First-principles data

Formula; Space group; Case; Method; Remark; Result
barium hypomanganate; R-3m; -; r2SCAN+U; without LO-TO splitting; highest-frequency Γ mode without LO–TO splitting 840 cm^-1
MgCd2S3; Cmc21; -; r2SCAN meta-GGA; -; "spontaneous polarization Ps 53.3 μC/cm²; switching energy barrier ΔE (upper limit) 72.9 meV atom⁻¹; upper limit on the depth of the polar energy well 72.9 meV atom⁻¹; ideal polarisation reversal field (upper limit) 23.4 MV/cm; excess energy of the non-polar reference phase over the polar crystal 72.9 meV atom⁻¹"
Ba-Ag-Bi compound BaAgBi; P63/mmc; -; r2SCAN+rVV10; -; "average second-order on-site IFC of Ba atoms 50 N/m; average second-order on-site IFC of Ag atoms 53 N/m; average second-order on-site IFC of Bi atoms 85 N/m"
chromium tin iridium oxide CrSnIrO6; P42nm; -; r2SCAN+U; -; "Cr RMS displacement per axis at 298 K 0.053 Å; Sn RMS displacement per axis at 298 K 0.053 Å; Ir RMS displacement per axis at 298 K 0.045 Å; O RMS displacement per axis at 298 K 0.068 Å"
silver mercuric iodide; I-4; electrons as charge carriers; HSE06 with spin–orbit coupling; -; "(S²σ/τ)_max at T = 300 K 3.2 ×10¹⁰ W/(m K² s); (S²σ/τ)_max at T = 600 K 8.8 ×10¹⁰ W/(m K² s); (S²σ/τ)_max at T = 900 K 14 ×10¹⁰ W/(m K² s)"
nickel platinum oxide NiPt2O6; P-31m; at 600 K; r2SCAN+U; -; "50% thermal conductivity accumulation frequency 90 cm^-1; 90% thermal conductivity accumulation frequency 177 cm^-1"
Ca3Mn(SO4)2(OH)6·3H2O; P63/mmc; -; r2SCAN+U; without LO-TO splitting; highest-frequency Γ mode without LO–TO splitting 3590 cm^-1
1T-hafnium(IV) telluride; -; electrons as charge carriers; r2SCAN with spin–orbit coupling; The undoped crystal's own electrons and holes change the coefficient by 10 μV/K or more up to 10²¹ per cm³ at 300 K, up to 10²¹ at 600 K and up to 10²¹ at 900 K, and the second set's often at heavier doping and lower temperature too. Those values hang on the overlap, and on giving electrons and holes the same relaxation time. r2SCAN can close a real gap. HSE06 gives these bands no gap; "300 K Seebeck coefficient when doped to 1e+18 carriers per cubic centimeter -23 μV/K; 300 K Seebeck coefficient when doped to 1e+19 carriers per cubic centimeter -23 μV/K; 300 K Seebeck coefficient when doped to 1e+20 carriers per cubic centimeter -25 μV/K; 300 K Seebeck coefficient when doped to 1e+21 carriers per cubic centimeter -33 μV/K"
Zr5Ga3O; P63/mcm; -; r2SCAN meta-GGA; -; "superconducting gap Δ 0.92 meV; relative width of the superconducting gap distribution 40 %; London length λL 110 nm; ξ 32 nm; renormalized Sommerfeld coefficient γ0(1 + λep) 24 mJ/(K² mol of formula units); N(EF) for both spins 0.62 per eV per atom"
perovskite gadolinium orthogallate; -; -; r2SCAN meta-GGA; -; "vibrational free energy at 50 K 61 meV atom⁻¹; vibrational free energy at 100 K 60 meV atom⁻¹; vibrational free energy at 200 K 50 meV atom⁻¹; vibrational free energy at 298 K 33 meV atom⁻¹; vibrational free energy at 600 K -57 meV atom⁻¹; vibrational free energy at 1000 K -233 meV atom⁻¹"
Sr-Zn-Sn compound SrZnSn; P63/mmc; -; r2SCAN meta-GGA; -; "Sr RMS displacement per axis at 0 K 0.046 Å; Zn RMS displacement per axis at 0 K 0.050 Å; Sn RMS displacement per axis at 0 K 0.040 Å"
Ba2HfZrO6; Fm-3m; at 600 K; r2SCAN meta-GGA; -; "median MFP of heat-carrying phonons 1.8 nm; median velocity of the phonons responsible for heat conduction 2.9 km/s; median lifetime of heat-carrying phonons 0.77 ps"
magnesite (MgCO3); R-3c; holes; r2SCAN with spin–orbit coupling; -; "(S²σ/τ)_max at T = 300 K 45 ×10¹⁰ W/(m K² s); (S²σ/τ)_max at T = 600 K 63 ×10¹⁰ W/(m K² s); (S²σ/τ)_max at T = 900 K 67 ×10¹⁰ W/(m K² s)"
C7H6CuIN4; C2; -; r2SCAN with spin–orbit coupling; "The undoped crystal's own electrons and holes change the coefficient by 10 μV/K or more up to 10¹⁸ per cm³ at 900 K, and the second set's often at heavier doping and lower temperature too. Those values hang on the gap, and on giving electrons and holes the same relaxation time. r2SCAN usually makes a gap too narrow. HSE06 gives these bands a gap of 2.79 eV; The holes are so heavy that they may hop rather than move in bands, which the calculation assumes"; "conductivity-to-relaxation-time ratio (undoped, most conductive direction, 900 K) 0.00047 ×10¹⁸ per Ω m s; σ2/τ (undoped, 900 K) 0.00021 ×10¹⁸ per Ω m s; σ3/τ (undoped, 900 K) 8.8e-06 ×10¹⁸ per Ω m s"
BaAgAuGeSe4; C2; electrons; r2SCAN with spin–orbit coupling; The undoped crystal's own electrons and holes change the coefficient by 10 μV/K or more up to 10¹⁸ per cm³ at 600 K and up to 10¹⁹ at 900 K, and the second set's often at heavier doping and lower temperature too. Those values hang on the gap, and on giving electrons and holes the same relaxation time. r2SCAN usually makes a gap too narrow. HSE06 gives these bands a gap of 0.81 eV; "300 K Seebeck coefficient when doped to 1e+18 carriers per cubic centimeter -419 μV/K; 300 K Seebeck coefficient when doped to 1e+19 carriers per cubic centimeter -226 μV/K; 300 K Seebeck coefficient when doped to 1e+20 carriers per cubic centimeter -75 μV/K; 300 K Seebeck coefficient when doped to 1e+21 carriers per cubic centimeter -47 μV/K"
Pd-Ga compound Pd3Ga7; Im-3m; -; r2SCAN meta-GGA; -; "resistivity temperature coefficient α at 300 K 0.35 % per K; specific electrical resistance at 77 K 3.5 micro-ohm cm; lowest 8 nm nanowire resistivity among the three axes at 300 K 42 micro-ohm cm; current-weighted electron mean free path at 300 K 11 nm; Drude momentum relaxation time at 300 K 10 fs; κel at 300 K from the Wiedemann–Franz relation 42 W/mK"
sodium protactinium sulfide Na5PaS5; C2/m; at 300 K; r2SCAN meta-GGA; -; "median phonon group velocity (heat-carrying modes, κ_max direction) 1.9 km/s; median lifetime of phonons carrying heat along the best-conducting direction 7.8 ps"
Mg4Sb2O9; P-3c1; at 600 K; r2SCAN meta-GGA; -; "lattice thermal conductivity κL of an individual 100 nm crystallite along the a axis 3.9 W/mK; lattice thermal conductivity κL of an individual 100 nm crystallite along the b axis 3.9 W/mK; lattice contribution to the thermal conductivity along c within one grain of size 100 nm 3.6 W/mK"
Sr3Mn2TiO9; P-3m1; at 600 K; r2SCAN+U; -; "median MFP of heat-carrying phonons 3.0 nm; median velocity of the phonons responsible for heat conduction 3.8 km/s; median lifetime of heat-carrying phonons 1.2 ps"
Ag2In2Te3Se; C2; at 300 K; r2SCAN+rVV10; -; "cutoff frequency for 50% of the phonon heat transport in 100 nm grains 29 cm^-1; cutoff frequency for 90% of the phonon heat transport in 100 nm grains 79 cm^-1"
Ag2MgGeTe4; I-42m; at 300 K; r2SCAN+rVV10; -; "median MFP of heat-carrying phonons 9.6 nm; median velocity of the phonons responsible for heat conduction 1.4 km/s; median lifetime of heat-carrying phonons 8.8 ps"
MgHgSi2As4; I-4; -; r2SCAN with spin–orbit coupling; The undoped crystal's own electrons and holes change the coefficient by 10 μV/K or more up to 10¹⁸ per cm³ at 900 K, and the second set's often at heavier doping and lower temperature too. Those values hang on the gap, and on giving electrons and holes the same relaxation time. r2SCAN usually makes a gap too narrow. HSE06 gives these bands a gap of 1.46 eV; "undoped electrical conductivity over relaxation time at 600 K 9.8e-05 ×10¹⁸ per Ω m s; undoped electrical conductivity over relaxation time at 900 K 0.0081 ×10¹⁸ per Ω m s"
V3Co; Pm-3n; -; r2SCAN meta-GGA; -; formation energy per atom -0.16 eV/atom
silver tantalum vanadium sulfide Ag6TaVS8; P-4m2; -; r2SCAN and r2SCAN+rVV10; signs depend on the cell's orientation; "ionic contribution to the Pockels coefficient r13 -0.24 pm/V; ionic contribution to the Pockels coefficient r51 -0.20 pm/V"